First-principles data

RhH(CO)4* + O* → RhH(CO)3* + CO2* on Rh(111) by harmonic transition-state theory on optB88-vdW//rev-vdW-DF2 (remark: the same calculation in rev-vdW-DF2 missed its lab check on barriers; the barrier may be far too high, as the path may not begin at the reactant's lowest pose; only an estimate, as no saddle converged) -> log10 of the site-normalized backward rate constant in s⁻¹ at unit coverages, 300 °C -1.6
gas-phase dissociative electron attachment e⁻ + ZnPh → Zn + Ph⁻ by r2SCAN-D4//ωB97X-D3(BJ) (remark: not checked against measurements) -> thermochemical reaction threshold ΔE(0 K) 0.21 eV
GaAs (gallium monoarsenide), pair made of a Si dopant on an As site and a Si dopant on a Ga site, charge 0, C3v symmetry, atom: one of the defect's two Si, with 1 Si and 3 Ga as neighbours by r2SCAN -> Einstein frequency along the stiffest axis (all other atoms fixed) 351 cm⁻¹, ν̃_E (intermediate-stiffness axis, all other atoms fixed) 349 cm⁻¹, Einstein wavenumber along the softest principal axis (all other atoms fixed) 349 cm⁻¹
α-AlF3(01-12) with one added AlF3 unit, reaction AlBr* + 2 F* → AlF2Br(g) at the added Al atom (originally bonded to 5 F), 1.92 nm² cell by r2SCAN+rVV10 (remark: not checked against measurements) -> energy cost of releasing the etch product from the surface into the gas phase 3.37 eV
InGaZnO4 in the amorphous state, O atom (of a hydroxyl; neighbours Ga at 1.84 Å (which has 4 O), In at 2.13 Å (5 O); H at 1.055 Å; 1.05 Å from the defect) at an O vacancy holding two H (charge +2; as one H on metal and a hydroxyl; the missing O was bonded to 3 In; nearest metals In at 2.0 Å, In at 2.1 Å, In at 2.3 Å, Zn at 3.1 Å and In at 3.2 Å) by r2SCAN ΔSCF (remark: a learned potential made the glass; without the cell's charged background, about 0.2 eV higher per unit of positive charge) -> ΔEB(O 1s) with respect to the pristine-film O average 1.14 eV
orthorhombic PdLa in Cmcm, orthorhombic, (011) surface orientation, [100] transport direction, no grain boundaries, purely diffuse surface scattering by r2SCAN + a Boltzmann size-effect model (remark: not checked against measurements; its bulk resistivity comes from a calculation that missed its lab check) -> film resistivity ρ at t = 5 nm, T = 295 K 33.7 uOhm cm, film resistivity ρ at t = 10 nm, T = 295 K 28.4 uOhm cm, film resistivity ρ at t = 20 nm, T = 295 K 25.7 uOhm cm
5-layer stack of BN in Ab Ca Ac Ba Ab stacking, stacking listed bottom to top, anions in uppercase by rev-vdW-DF2 (remark: not checked against measurements) -> change in average atomic-site electrostatic potential from layer 1 to layer 2 (numbered from the bottom up) -105.1 mV, change in average atomic-site electrostatic potential from layer 2 to layer 3 (numbered from the bottom up) -5.2 mV, change in average atomic-site electrostatic potential from layer 3 to layer 4 (numbered from the bottom up) -138.0 mV, change in average atomic-site electrostatic potential from layer 4 to layer 5 (numbered from the bottom up) -30.8 mV
β-Ga2O3 in C2/m, C on O's site next to Zr on Ga's site, charge -1, at a 6-fold site of Ga and a 4-fold site of O, C1 symmetry, local vibrational mode: the only one, mainly a stretch of Ga-C by r2SCAN (remark: its lab check passed, but had no case like this) -> harmonic vibrational frequency shift on substituting ¹³C for the defect's ¹²C -32.2 cm⁻¹
monoclinic hafnium(IV) oxide, Pb dopant on a Hf site, spin state with total moment 1 μB for defect charge +1 and 0 μB for defect charge 0 by HSE06 (remark: such values missed their lab check) -> ħΩ (charge +1, +1/0 configuration coordinate) 25 meV, lattice relaxation energy in charge state 0, starting from the relaxed structure of charge state +1 1.22 eV, Huang–Rhys S of the final charge state 0 after a vertical transition at the geometry of charge state +1 36, ħΩ (charge 0, +1/0 configuration coordinate) 29 meV, emission FWHM at 0 K for electron capture in charge state +1 0.54 eV
orthorhombic GaK in Pnma, orthorhombic, crystal structure from r²SCAN, cell edges b, c, a in order of increasing length by LAK + Boltzmann transport with a constant relaxation time (remark: the same calculation in r2SCAN missed its lab check on Hall coefficients for a constant mean free path; the mean Hall coefficient's sign depends on the scattering that is assumed; may not be converged; so anisotropic that a polycrystal's value can lie far from the mean; numerically unsure, as it hardly conducts in one direction) -> normal Hall coefficient at 295 K (low field along a, negative for n-type conduction) 36.7 ×10⁻¹⁰ m³/C, weak-field ordinary Hall coefficient at 295 K with the magnetic field along the b axis -33.0 ×10⁻¹⁰ m³/C, RH (ordinary, B → 0, B ∥ c, T = 295 K, negative if electron-like) 29.6 ×10⁻¹⁰ m³/C, ordinary Hall effect (OHE) coefficient averaged over orientations at 295 K (weak field, negative for electrons) 11.1 ×10⁻¹⁰ m³/C
polar orthorhombic (Pca21) HfO2 with Ce on 37.5% of the cation sites, stress-free, one quasi-random Hf20Ce12O64 cell, uniform polarization reversal with oxygen crossing the cation planes, through Pbcm by r2SCAN+rVV10 (remark: the polar phase is strongly distorted) -> average anion displacement relative to the cations 0.947 Å, effective anion charge averaged over the switching path -2.02 e
clean (110) surface of molybdenum, reaction MoO2Cl2 → MoO2Cl* + Cl* at a full inhibitor layer of butanoic acid (bound by nPrCOOH → C4H7O* + O* + ½ H2; 3.9 per nm²), less one molecule per cell,, surface cell area 1.54 nm², p = 10 Pa by transition-state theory on rev-vdW-DF2//r2SCAN+rVV10 (remark: not checked against measurements; the product can fall back, so it assumes a further step that takes 1 s; with estimated vibrations) -> log10 of the site-normalized net reaction rate in s⁻¹ at 250 °C, with competing channels neglected -3.2, log10 of the site-normalized net reaction rate in s⁻¹ at 400 °C, with competing channels neglected -2.5, log10 of the site-normalized net reaction rate in s⁻¹ at 550 °C, with competing channels neglected -2.6
bare W(110), reaction MoCl5 → MoCl4* + Cl* at a full inhibitor layer of trimethoxy(phenyl)silane (bound by SiPh(OMe)3 → SiC9H13O3* + ½ H2; 1.3 per nm²), less one molecule per cell,, 1.48 nm² cell, gas at 10 Pa by transition-state theory on optB88-vdW//r2SCAN+rVV10 (remark: not checked against measurements; an unconfirmed saddle; other bonds change too; with estimated vibrations) -> log10 of the back-reaction rate constant in s⁻¹ at 400 °C 11.8
gaseous SiPh(OMe)3, name: trimethoxy(phenyl)silane by ωB97X-D3(BJ) -> Si–C interatomic distance (central atom to ligand) 1.853 Å, Si–O interatomic distance (central atom to ligand) 1.634 Å, smallest C–Si–O bond angle 107 degrees, largest carbon–silicon–oxygen bond angle 114 degrees, θ_min(O–Si–O) 106 degrees, largest O–Si–O bond angle 113 degrees
amorphous In-Ga-Zn oxide (In:Ga:Zn = 5:1:6), Zn atom (bonded to 5 O; 3.90 Å from the defect) at an O vacancy holding two H (charge +2; as one H on metal and a hydroxyl; the missing O was bonded to 1 In and 3 Zn; nearest metals Zn at 1.8 Å, In at 2.0 Å, Zn at 2.4 Å, Zn at 2.4 Å and In at 3.6 Å) by r2SCAN (remark: not checked against measurements; a learned potential made the glass; includes a lasting rearrangement of the glass; without the cell's charged background, about 0.2 eV higher per unit of positive charge; with the core hole its sign may differ) -> initial-state Zn 1s core-level binding energy shift relative to the Zn average in the defect-free film 0.17 eV, initial-state Zn 1s core-level binding energy shift relative to the same atom in the defect-free structure 0.35 eV
beta-Si3N4 in P63/m, C on N's site next to a vacancy of N, charge 0, on the N site with 3 Si at 1.73 Å and the N site with 3 Si at 1.73 to 1.74 Å, atom: N with 3 Si at 1.70 to 1.75 Å, 2.9 Å from the defect by PBEsol ΔSCF on r2SCAN geometries (remark: such values missed their lab check) -> N 1s BE shift referenced to the same crystallographic site in the pristine host 0.21 eV, N 1s XPS chemical shift vs. the mean of all nitrogen sites in the defect-free crystal 0.31 eV
amorphous In-Ga-Zn oxide (In:Ga:Zn = 2:1:2), O atom (bonded to 1 In and 3 Zn at 1.95 to 2.22 Å), defect-free, quenched sample 3 by r2SCAN with semicore states (remark: such values missed their lab check; a learned potential made the glass) -> ¹⁷O NMR quadrupolar coupling parameter C_Q -3.57 MHz
pristine copper (111) substrate, intact adsorbed ZrBr4, adsorbate coverage of 1.14 per nm² by r2SCAN on r2SCAN+rVV10 geometries -> work function after adsorption 4.73 eV
Ti adatom on freestanding monolayer 1T-HfS2 by r2SCAN+rVV10 (remark: depends on the cell's size; such values missed their lab check) -> (−/0) level relative to the valence band maximum 1.63 eV, (−/0) level's depth below the conduction band minimum 0.00 eV, charge-state transition energy E(0/-1) on the absolute vacuum scale -5.08 eV
AlMe3 adsorbed on hydroxylated α-Al2O3(0001), with 5.1 terminal OH and 5.1 bridging OH per nm², non-dissociative adsorption, θ = 0.73 nm⁻² by rev-vdW-DF2//r2SCAN+rVV10 (remark: not checked against measurements; counts from the monomer, though the vapour can be largely dimers) -> electronic adsorption energy ΔE_ads, exothermic negative -1.21 eV
gaseous HOPHO by ωB97M-V//ωB97X-D3(BJ) (remark: not checked against measurements) -> adiabatic ionization energy 8.22 eV
amorphous In-Ga-O with In:Ga = 1:1, Ga atom (bonded to 4 O at 1.85 to 1.90 Å), quenched structure 1, no defects by LAK on r2SCAN geometries (remark: such values missed their lab check; a learned potential made the glass) -> ⁷¹Ga C_Q -15.3 MHz
free-standing (01-11) film of 8 cation layers cut from hexagonal (P-3m1) La2O3, indices in the a, b, c = 3.9, 3.9, 6.1 Å setting, adsorbate-free by one-shot HSE06 on r2SCAN+rVV10 orbitals and geometries (remark: not checked against measurements; the k-mesh can miss a band edge) -> two-surface average ionization energy (IE) 5.77 eV, E_vac − E_CBM averaged over both faces 1.01 eV, calculated bandgap (counting any surface states) 4.8 eV
hexagonal Zr (zirconium) in P6_3/mmc, hexagonal, interstitial Cu diffusion by r2SCAN -> transition-state copper magnetic moment 0.0 μ_B, relaxation volume ΔV_rel at the transition state 13.4 Å^3, nearest copper-zirconium distance at the transition state 2.44 Å
reaction Al(N(CH3)2)2(acac)* → Al(N(CH3)2)2* + acac* on Al-terminated RuAl(100), acac: acetylacetonate by harmonic transition-state theory on rev-vdW-DF2 (remark: this method missed its lab check on barriers) -> log10 of the forward rate constant in s⁻¹ at 200 °C -5.7, log10 of the forward rate constant in s⁻¹ at 300 °C -2.5, log10 of the forward rate constant in s⁻¹ at 400 °C -0.3, log10 of the site-normalized backward rate constant in s⁻¹ at unit coverages, 300 °C 5.1, log10 of the reactive sticking coefficient at 300 °C 0.0
vapor-phase elimination of atomic H from CoHF to give CoF by ωB97M-V//ωB97X-D3(BJ) (remark: not checked against measurements; a ground state's spin is unsure; spin-contaminated) -> BDE at 0 K 2.88 eV
Ti2Pd3 in Cmcm, r2SCAN structure, axes c < b < a by r2SCAN -> (ρ₀λ)_a, constant mean free path 21.8 ×10⁻¹⁶ Ω m², (ρ₀λ)_b, constant mean free path 15.9 ×10⁻¹⁶ Ω m², ρ₀λ product along c (constant mean free path approximation) 14.4 ×10⁻¹⁶ Ω m², ρλ product (constant mean free path, from the direction-averaged conductivity) 16.8 ×10⁻¹⁶ Ω m²
gas-phase reaction Si(CH3)3(NHSi(CH3)3) + SiH(OSiH3)3 → Si(CH3)3(Si(OSiH3)3) + Si(CH3)3(NH2), second reactant: a molecular model of a hydride; surface modeled: silica by ωB97M-V//ωB97X-D3(BJ) (remark: not checked against measurements) -> molar reaction enthalpy ΔrH at T = 298 K 89.0 kJ mol⁻¹, ΔGr at 1 bar and 100 °C 82.4 kJ mol⁻¹, ΔGr at 1 bar and 200 °C 80.7 kJ mol⁻¹, ΔGr at 1 bar and 300 °C 78.9 kJ mol⁻¹, ΔGr at 1 bar and 400 °C 77.2 kJ mol⁻¹
the gas-phase dissociative ionization e⁻ + RhMeF → RhMe + F⁺ + 2 e⁻ by PBE0-D3(BJ)//ωB97X-D3(BJ) (remark: not checked against measurements; a ground state's spin is unsure) -> thermochemical reaction threshold ΔE(0 K) 21.15 eV
amorphous Ga-Zn-O with Ga:Zn = 1:1, Zn atom (bonded to 4 O; 2.49 Å from the defect) at interstitial H (charge -1; as a hydroxyl; nearest metals Zn at 2.5 Å, Ga at 2.6 Å, Zn at 2.6 Å, Zn at 2.6 Å and Zn at 2.6 Å) by HSE06 on r2SCAN geometries (remark: such values missed their lab check; a learned potential made the glass; it may ionize in a larger cell; metals trap two of the electrons, and in HSE06 such forms are almost never as stable as charge +1; includes a lasting rearrangement of the glass) -> ⁶⁷Zn NQCC (C_Q) -16.2 MHz
wurtzite-type AlN with scandium substituted on 41.7% of the cation sites, (0001) film, -3% epitaxial strain, one Al28Sc20N48 SQS supercell by PBEsol (remark: the same calculation in HSE06 missed its lab check) -> calculated bandgap (counting any defect levels) 3.4 eV
GaP (gallium monophosphide), P self-interstitial, in the q = +1 charge state by r2SCAN (remark: such values missed their lab check, which had only other elements) -> initial-state shift in P 2p core-electron binding energy (ΔCEBE) from its perfect-crystal value, for a single atom 3.3 Å from the defect center 0.24 eV, P 2p binding-energy shift from the defect-free crystal in the initial-state approximation (average of 2 atoms 3.6 Å from the defect center) 0.29 eV, Ga 2p binding-energy shift from the defect-free crystal in the initial-state approximation (average of 2 atoms 3.8 Å from the defect center) 0.21 eV, initial-state shift in P 2p core-electron binding energy (ΔCEBE) from its perfect-crystal value, for a single atom 4.0 Å from the defect center 0.50 eV, Ga 2p binding-energy shift from the defect-free crystal in the initial-state approximation (average of 2 atoms 4.0 Å from the defect center) 0.59 eV, initial-state shift in Ga 2p core-electron binding energy (ΔCEBE) from its perfect-crystal value, for a single atom 4.8 Å from the defect center 0.46 eV